Simulation summary

HSE06 on r2SCAN geometries run on amorphous Ga-Zn oxide (Ga:Zn = 2:1), Zn atom (bonded to 4 O; to 5 O without the defect; 2.36 Å from the defect) at interstitial H (charge -1; as a hydroxyl; nearest metals Ga at 2.2 Å, Ga at 2.2 Å, Zn at 2.4 Å, Ga at 2.9 Å and Ga at 3.1 Å) (remark: such values missed their lab check; a learned potential made the glass; metals trap two of the electrons) finished: ⁶⁷Zn quadrupole coupling C_Q (eQV_zz/h) = 23.4 MHz
r²SCAN run on a-InGaZnO (In:Ga:Zn = 5:1:6), Zn atom (bonded to 5 O; 3.57 Å from the defect) at interstitial H (charge -1; as H on metal; nearest metals Zn at 1.6 Å, Zn at 1.7 Å, In at 3.1 Å, In at 3.4 Å and Zn at 3.4 Å) (remark: such values missed their lab check; a learned potential made the glass; usually not the lowest form at this charge; includes a lasting rearrangement of the glass) finished: ⁶⁷Zn quadrupole coupling C_Q (eQV_zz/h) = -23.9 MHz, η (EFG) = 0.36
r²SCAN run on a-InGaZnO (In:Ga:Zn = 1:2:1), Zn atom (bonded to 4 O; 3.27 Å from the defect) at interstitial H (charge -1; as a hydroxyl; nearest metals Ga at 2.3 Å, Ga at 2.3 Å, Zn at 2.8 Å, Zn at 3.0 Å and In at 3.0 Å) (remark: such values missed their lab check; a learned potential made the glass; metals trap two of the electrons, and in HSE06 such forms are almost never as stable as charge +1; includes a lasting rearrangement of the glass) finished: ⁶⁷Zn quadrupole coupling C_Q (eQV_zz/h) = 17.8 MHz, η (EFG) = 0.71
LAK on r2SCAN geometries run on a-InGaZnO (In:Ga:Zn = 4:1:1), Zn atom (bonded to 3 O; to 4 O without the defect; 1.69 Å from the defect) at an O vacancy (charge 0; the missing O was bonded to 2 In, 1 Ga and 1 Zn; nearest metals Zn at 1.7 Å, Ga at 1.7 Å, In at 2.4 Å, In at 2.4 Å and Ga at 3.3 Å) (remark: such values missed their lab check; a learned potential made the glass; the sign means little, as η is near 1) finished: ⁶⁷Zn quadrupole coupling C_Q (eQV_zz/h) = 21.5 MHz
r²SCAN run on amorphous indium zinc oxide with an atomic In:Zn ratio of 1:5, Zn atom (bonded to 4 O; 3.63 Å from the defect) at interstitial H (charge -1; as H on metal; nearest metals Zn at 1.6 Å, Zn at 1.7 Å, Zn at 2.4 Å, Zn at 2.5 Å and In at 3.1 Å) (remark: such values missed their lab check; a learned potential made the glass; usually not the lowest form at this charge) finished: ⁶⁷Zn quadrupole coupling C_Q (eQV_zz/h) = -16.8 MHz, η (EFG) = 0.80
r²SCAN run on amorphous In-Zn oxide (In:Zn = 1:2), Zn atom (bonded to 5 O; to 4 O without the defect; 3.57 Å from the defect) at an O vacancy (charge 0; the missing O was bonded to 1 In and 2 Zn; nearest metals Zn at 1.6 Å, Zn at 1.6 Å, In at 1.9 Å, Zn at 3.3 Å and Zn at 3.4 Å) (remark: such values missed their lab check; a learned potential made the glass) finished: ⁶⁷Zn quadrupole coupling C_Q (eQV_zz/h) = -21.9 MHz, η (EFG) = 0.71
LAK on r2SCAN geometries run on amorphous In-Zn oxide (In:Zn = 1:1), Zn atom (neighbours O at 1.85 and 1.94 Å; H at 1.58 Å; nearest metal Zn at 2.88 Å; 1.58 Å from the defect) at an O vacancy with one H 2.0 Å away (charge -1; as H on metal; the missing O was bonded to 1 In and 3 Zn; the metals nearest to the vacant site are In at 1.6 Å, Zn at 1.9 Å, Zn at 2.1 Å, Zn at 2.6 Å and Zn at 3.3 Å) (remark: such values missed their lab check; a learned potential made the glass; it may ionize in a larger cell; metals trap two of the electrons, and in HSE06 such forms are almost never as stable as charge +1) finished: ⁶⁷Zn quadrupole coupling C_Q (eQV_zz/h) = 55.6 MHz, η (EFG) = 0.48
HSE06 on r2SCAN geometries run on amorphous indium zinc oxide with an atomic In:Zn ratio of 5:1, Zn atom (bonded to 5 O; to 4 O without the defect; 3.47 Å from the defect) at interstitial H (charge -1; as a hydroxyl; nearest metals In at 2.6 Å, In at 2.7 Å, In at 2.7 Å, In at 3.0 Å and In at 3.1 Å) (remark: such values missed their lab check; a learned potential made the glass; it may ionize in a larger cell; metals trap two of the electrons, and in HSE06 such forms are almost never as stable as charge +1; includes a lasting rearrangement of the glass) finished: ⁶⁷Zn quadrupole coupling C_Q (eQV_zz/h) = 24.1 MHz
LAK on r2SCAN geometries run on a-InGaZnO (In:Ga:Zn = 1:3:6), Zn atom (bonded to 4 O; 3.54 Å from the defect) at an O vacancy (charge 0; the missing O was bonded to 4 Zn; nearest metals Zn at 1.6 Å, Zn at 1.8 Å, Zn at 1.9 Å, Zn at 2.6 Å and Ga at 3.5 Å) (remark: such values missed their lab check; a learned potential made the glass) finished: ⁶⁷Zn quadrupole coupling C_Q (eQV_zz/h) = 19.2 MHz
HSE06 on r2SCAN geometries run on a-InGaZnO (In:Ga:Zn = 2:1:1), Zn atom (bonded to 4 O; 3.94 Å from the defect) at an O vacancy (charge +2; the missing O was bonded to 1 In and 2 Ga; nearest metals Ga at 1.7 Å, Ga at 2.2 Å, In at 2.3 Å, Zn at 3.1 Å and In at 3.3 Å) (remark: such values missed their lab check; a learned potential made the glass; includes a lasting rearrangement of the glass) finished: ⁶⁷Zn quadrupole coupling C_Q (eQV_zz/h) = 22.3 MHz
HSE06 on r2SCAN geometries run on amorphous gallium zinc oxide with an atomic Ga:Zn ratio of 1:5, Zn atom (bonded to 4 O; 2.74 Å from the defect) at an O vacancy holding one H (charge +1; as H on metal; the missing O was bonded to 4 Zn; nearest metals Zn at 1.8 Å, Zn at 1.9 Å, Zn at 2.6 Å, Zn at 2.7 Å and Zn at 3.1 Å) (remark: such values missed their lab check; a learned potential made the glass; the sign means little, as η is near 1) finished: ⁶⁷Zn quadrupole coupling C_Q (eQV_zz/h) = -26.1 MHz
LAK on r2SCAN geometries run on amorphous indium zinc oxide with an atomic In:Zn ratio of 1:3, Zn atom (bonded to 4 O; 3.75 Å from the defect) at interstitial H (charge -1; as H on metal; nearest metals Zn at 1.6 Å, Zn at 1.7 Å, Zn at 2.8 Å, Zn at 3.1 Å and Zn at 3.2 Å) (remark: such values missed their lab check; a learned potential made the glass; usually not the lowest form at this charge; includes a lasting rearrangement of the glass) finished: ⁶⁷Zn quadrupole coupling C_Q (eQV_zz/h) = 21.0 MHz